DFT results

Q: What does r2SCAN+rVV10 with HSE06 band edges give for Fm-3m TiN(100)/R-3c TeO$_{3}$(10-11) (remark: this method failed a lab check: a barrier's change between two metals on one substrate)?
A: The φ$_{Bn}$ is -0.290 eV and the φ$_{Bp}$ is 3.44 eV.